Simulation summary

## bcc potassium, r2SCAN structure
LAK results
average carrier speed at the Fermi level: 8.65 ×10⁵ m/s

## AgYSb2 (P4/nmm), r2SCAN structure
r2SCAN results
average carrier speed at the Fermi level: 10.1 ×10⁵ m/s

## Cu3P (P63cm), r2SCAN structure
HSE06 results
average carrier speed at the Fermi level: 6.93 ×10⁵ m/s

## L12 Ni3Ge, r2SCAN structure
LAK results
average carrier speed at the Fermi level: 1.93 ×10⁵ m/s

## CrB-type nickel monoboride, r2SCAN structure, axes a < c < b
HSE06 results
average carrier speed at the Fermi level: 7.86 ×10⁵ m/s

## YGaI (P-3m1), r2SCAN structure
LAK results
remark: without dispersion, so weakly bound layers or chains may lie too far apart
average carrier speed at the Fermi level: 2.79 ×10⁵ m/s

## BiNiZr (F-43m), r2SCAN structure
r2SCAN results
average carrier speed at the Fermi level: 4.70 ×10⁵ m/s

## C15b Laves phase SnCu4Mg, r2SCAN structure
r2SCAN+SOC results
average carrier speed at the Fermi level: 8.58 ×10⁵ m/s